* MgZnO2 (space group R-3m, rhombohedral), +1.2% [0001] uniaxial strain: PBE lowest zone-center optical phonon frequency (negative if imaginary) 145.1 cm-1, one-third of the trace of the high-frequency dielectric tensor 4.085
* WMoO5 (space group I4mm, tetragonal): PBEsol ΔEf -1.92 eV atom⁻¹
* Ge4Te3Se, freestanding sheet: HSEsol valence band maximum below the vacuum level 4.65 eV
* Zn2HfGeO6 (space group R3, rhombohedral): mBJ hole conductivity effective mass (directional harmonic mean) 3.550 m0
* AuAgSn3 (space group C2, monoclinic), +4.5% [100] uniaxial strain: SevenNet-l3i5 (machine-learned potential) uniaxial stress (tension positive) 0.886 GPa
* 4H-Ge, -2.4% biaxial strain parallel to (0001): Tersoff (force field) lowest zone-center optical phonon frequency (negative if imaginary) 78.50 cm-1
* GaC (space group P63/mmc, hexagonal): rev-vdW-DF2 (remark: doubtful) Fermi-surface average of vF 7.267 10⁵ m/s
* Mn3Ge (space group P63/mmc): LDA calculated E_gap 0.00 eV; vs experiment: Mn3Ge (phase not stated): band gap = 0 eV (a metal, no gap)
* RhCo3 (space group Cmmm): PBE d_max from Rh to its first coordination shell 2.592 Å
* GeSi2 (space group Cm), -2% uniaxial strain along [010]: PBEsol a-axis length 20.33 Å, cell parameter along the b axis 3.817 Å, lattice constant c 6.774 Å, mass per unit volume 3.459 g/cc, avg. NN distance rNN 2.362 Å, shortest center-to-vertex distance in the Ge coordination polyhedron 2.370 Å
* GeCSe4 (space group Cc): MACE-MPA-0 (machine-learned potential) lowest zone-center optical phonon frequency (negative if imaginary) 40.60 cm-1
* BaZr2O5 (space group C2/m, monoclinic): HSE06 calculated E_gap 4.65 eV